Sr2HfSnO6 in P4/mmm, at 6 GPa by PBE => volume 13.6 Å³ per atom
AgAu3Cu2Sn2 in Pm, -1.5% biaxial strain in the (001) plane by PBE => density of states within about 0.2 eV of the Fermi level 0.324 states/eV per atom, energy relative to the unstrained cell 2.474 meV/atom, mean in-plane stress, positive in tension -1.448 GPa
Nd2PtO4 in Fmmm by HSE06 (remark: doubtful: differences from other cells or methods may come from unequal k-meshes, smearings or other settings) => largest spin moment on one atom 2.831 μB
MgHg3Te4 in Pm by r2SCANh => computed smallest direct gap 0.679 eV
InP, +0.8% uniaxial strain along [001] by PBE0 => computed band gap 1.97 eV [experiment: unstrained InP (F-43m): band gap = 1.35 eV (300 K)]
ordered In0.5Al1.5S3 in Cm by PBEsol => mean electron mass 0.55 electron masses
ordered WSe1.5Te0.5 in P3m1 by r2SCAN (remark: doubtful: it includes the strain energy of another functional's geometry) => energy of formation -0.43 eV per atom
MnPS3 in C2/m, -1.5% uniaxial strain along [100] by rev-vdW-DF2 => net moment 0.00 μB per atom
CdSe in Fm-3m, +3.6% uniaxial strain along [111], other dimensions held by PW91 => mean Fermi velocity 4.172 10⁵ m/s, energy relative to the unstrained cell 8.582 meV/atom, uniaxial stress, positive in tension 3.215 GPa
Cs2CrGe3O9 in P-1 by PBE+U => lattice constant a 7.243 Å, lattice constant b 7.245 Å, lattice constant c 10.46 Å
ordered Ba0.5Sr0.5HfO3 in P4/mmm by MS2 (remark: doubtful) => hole mass (harmonic mean over directions) 1.218 m_e
TiTaNiAl9 in Fmm2 by PBE => energy of formation -0.26 eV per atom